SbB3N4 (Pmm2) was studied in DFT (LDA) (remark: doubtful: it includes the strain energy of another functional's geometry), where its heat of formation equals -0.18 eV per atom.